First-principles data

Within HSE, Mg7 Mn5 O12 (space group #156) is found to have a calculated band gap of 3.7 eV. Within r2SCAN+rVV10, C<sub>2</sub>H<sub>6</sub>ClCuN<sub>7</sub> (space group #14) is found to have a calculated band gap of 1.1 eV. Ba2NdRuO6 (space group C2/m) was studied in r²SCAN, where its net magnetic moment excluding 4f moments equals 0.00 μB per formula unit. F5 Ge1 Hg1 (space group #2) was studied in r2SCAN+rVV10, where its hole density-of-states effective mass equals 6.7 m₀, its effective valence band density of states (300 K) equals 4.4e+20 cm^-3 and its energy separation between the two highest valence bands equals 1.92 eV. Within r2SCAN+rVV10, Cs3 I4 Re3 S4 (space group #225) is found to have a shear modulus of elasticity of 8.0 GPa, an elastic modulus of 19.7 GPa, a transverse contraction ratio of 0.24, a crystal density of 5.37 g cm⁻³, an incompressibility K of 12.5 GPa and an elastic anisotropy index Aᵁ of 0.01. ScNi6Al6 (space group Immm) was studied in r²SCAN, where its magnetic moment per atom equals 0.0 μB/atom. Within r2SCAN+rVV10, Ca3RhBi2 (space group Pnma) is found to have a shortest Rh–Bi bond length of 2.74 Å and a shortest Ca–Rh bond length of 2.95 Å. Within r²SCAN, As1 H1 Hg1 O5 Zn1 (space group #62) is found to have a shortest H–O bond length of 0.97 Å, a shortest As–O bond length of 1.69 Å, a shortest Zn–O bond length of 2.04 Å and a shortest Hg–O bond length of 2.10 Å. Within HSE, Ba1 Cl8 Cu2 Mn1 (space group #12) is found to have a calculated smallest direct gap of 1.61 eV. Within r2SCAN+U shifted to the HSE06 gap, Co1 Ga2 O4 (space group #91) is found to have a refractive index at 589 nm (E ⊥ c) of 1.99 and a refractive index for 589 nm light polarised parallel to the c-axis of 2.00. Experimentally, Co1 Ga2 O4 (spinel, Fd-3m) has a refractive index of 1.999 (single crystal, at 600 nm, ellipsometry) and a refractive index of 2.212 (single crystal, at 300 nm, ellipsometry). Cr1 Se1 Te1 (space group #156) was studied in r2SCAN+rVV10, where its Cr-projected spin moment magnitude from a calculation with spin-orbit coupling equals 2.75 μ_B, its Te-projected spin moment magnitude from a calculation with spin-orbit coupling equals 0.20 μ_B, its Se-projected spin moment magnitude from a calculation with spin-orbit coupling equals 0.19 μ_B and its total spin moment (SOC included) equals 2.48 μB per formula unit. Within r2SCAN+rVV10, Cr1 S1 Te1 (space group #156) is found to have a d(log moment)/d(log volume) of 0.24 and an incompressibility K of 33.6 GPa. Within r2SCAN+U, Mn6 O23 Sr12 (space group #2) is found to have an effective valence band density of states (300 K) of 5.1e+20 cm^-3, an energy separation to the next valence band of the same spin of 0.30 eV and a splitting between the highest spin-up and highest spin-down valence states of 0.06 eV. Within r²SCAN, Ir1 Pd1 Zr6 (space group #139) is found to have a D(E<sub>F</sub>) of 0.87 per eV per atom. Within r²SCAN, Au1 Hf3 Pd12 (space group #123) is found to have a ρ × λ (worst axis) of 45.9 ×10⁻¹⁶ Ω m². Within r²SCAN, Li4 Np3 Se8 V1 (space group #166) is found to have a saturation magnetisation μ_0M_s of 0.44 T and a spin polarisation at the Fermi level of 100 %.